## In2Ga3N3As2 (space group Cm), (010) surface, 5.4 Å film
DFT-r2SCAN results
surface formation energy: 0.79 J/m2

## PtPd₂Te₃Se₃ (space group P3m1)
PET-OMat-S (machine-learned potential) results
modulus of rigidity (Hill average): 25.37 GPa
Young's modulus E in the Hill approximation: 65.83 GPa
single-crystal elastic constant C11: 124.9 GPa
single-crystal elastic constant C12: 47.23 GPa
single-crystal elastic constant C13: 33.64 GPa
single-crystal elastic constant C33: 55.22 GPa

## cubic perovskite BaNbO₃ (space group Pm3̄m), zirconium dopant on a niobium site, x_Zr = 25%
DFT-r2SCAN results
density of states within about 0.4 eV of the Fermi energy: 0.255 states/eV per atom

## Hf₄Zr₃C₇ (space group R3m), neutral carbon vacancy (site 1 of 7), 42-atom simulation cell
DFT-HSE06 results
density of states within about 0.4 eV of the Fermi energy: 0.105 states/eV per atom